Simulation summary

W3Co2Al3 (P-62m), -1.2% biaxial strain in the (11-20) plane | DFT (PBEsol) | volume per atom 14.0 Å3/atom